First-principles data

[r²SCAN] K₄CdV₅O₁₅Cl in No. 75: mean Bader charge (K) = 0.89 e, mean Bader charge (Cd) = 1.39 e, mean Bader charge (V) = 2.26 e, mean Bader charge (O) = -1.04 e, mean Bader charge (Cl) = -0.72 e
[r²SCAN] Zn₆Ga₂Al in No. 2: electrons per atom (filled shells, Zn 3d) = 10, band centre from the Fermi level (filled shells, Zn 3d) = -7.88 eV, electrons per atom (filled shells, Ga 4s) = 1.3, band centre from the Fermi level (filled shells, Ga 4s) = -6.24 eV, electrons per atom (filled shells, Ga 4p) = 2.6, band centre from the Fermi level (filled shells, Ga 4p) = -4.41 eV
[r²SCAN+rVV10] In₂UTe₃ in No. 12: mean Bader basin volume (In) = 28.6 Å³, mean Bader basin volume (U) = 23.8 Å³, mean Bader basin volume (Te) = 40.9 Å³
[r²SCAN] Mg₄GaBi₂ in No. 1: resistivity times mean free path along worst axis = 116 ×10⁻¹⁶ Ω m²
[r²SCAN+rVV10] RbTlSnI₄ in No. 107: distance to the next valence band = 1.56 eV
[r²SCAN] EuMgGe in No. 62: plasma frequency = 1.19 eV, rms Fermi velocity = 1.84 ×10⁵ m/s, resistivity times mean free path = 68.5 ×10⁻¹⁶ Ω m², lowest plasma frequency = 1.02 eV, highest plasma frequency = 1.46 eV, resistivity times mean free path along best axis = 46.3 ×10⁻¹⁶ Ω m²
[r²SCAN] Sr₇Hf(BO₃)₆ in No. 148: electron density of states mass = 0.69 m_e, effective density of conduction states at 300 K = 1.4e+19 per cm³, distance to the next conduction band = 0.33 eV, hole mass = 8.2 m_e, hole density of states mass = 15 m_e, effective density of valence states at 300 K = 1.5e+21 per cm³
[r²SCAN+rVV10] Eu2I3Br in P3m1: other spins edge below the valence band top = 2.75 eV, other spins edge above the conduction band bottom = 0.55 eV